{"formula": "MnTiN2", "sg": "P2/c", "xc": "r2SCAN meta-GGA", "formation energy [eV per atom]": -1.20}
{"formula": "V3LaO6", "sg": "No. 77", "xc": "r2SCAN+U", "formation energy [eV per atom]": -2.83}
{"formula": "ZnSbP", "sg": "No. 33", "case": "spin polarisation off", "xc": "r2SCAN+rVV10", "formation energy [eV per atom]": -0.13}
{"formula": "Ru3As2", "sg": "No. 11", "xc": "r2SCAN+rVV10", "formation energy [eV per atom]": -0.14}
{"formula": "Ta2Zr2C3", "sg": "No. 166", "case": "spin polarisation off", "xc": "r2SCAN meta-GGA", "formation energy [eV per atom]": -0.87}
{"formula": "NbFeCaSrO6", "sg": "No. 9", "xc": "r2SCAN meta-GGA", "formation energy [eV per atom]": -2.85}
{"formula": "MgAlSb", "sg": "R-3", "xc": "r2SCAN+rVV10", "formation energy [eV per atom]": -0.11}
{"formula": "Cu3SF", "sg": "No. 2", "xc": "r2SCAN+rVV10", "formation energy [eV per atom]": -0.56}